DFT results

* trigonal CaGe$_2$ (space group P$\bar{3}$m1, no. 164): DFT-PBEsol average volume per atom 23 Å3/atom
* hexagonal C$_2$TaZr (space group P$\bar{6}$m2, no. 187): DFT (LDA) average volume per atom 12 Å3/atom
* TaMo2 (space group I4/mmm): PET-MAD-S 1.6 (machine-learned potential) average volume per atom 16 Å3/atom
* shandite-type In$_2$Ni$_3$S$_2$: PET-OMat-S (machine-learned potential) average volume per atom 16 Å3/atom